Computed values

Ni4PdAlP (space group P4/mmm) by r²SCAN → bare intraband plasma frequency ħω_p 3.15 eV, smallest principal value of unscreened ħω_p 2.94 eV, first (lowest) plasmon energy 18.30 eV, −Re(ε)/Im(ε) at a wavelength of 633 nm 0.37, solar absorptivity of the opaque material 38 %, light transmittance τ_v of a 10 nm layer 22 %
RbAgCdTe2 (space group I-4m2) by r²SCAN+rVV10 → volume 31.6 Å³/atom
Fr2PdBr6 (space group Fm-3m) by r²SCAN+rVV10 → V_zz at the Fr nucleus 0.00 ×10²¹ V/m², V_zz at the Pd nucleus 0.00 ×10²¹ V/m², V_zz at the Br nucleus 56.7 ×10²¹ V/m², asymmetry parameter of the electric field gradient at Br 0.00, unsigned quadrupole coupling constant (QCC) of Br 423 MHz, highest NQR transition frequency for Br 212 MHz
Rb3BeF5 (space group I4/mcm) by r²SCAN → calculated minimum direct band gap 6.96 eV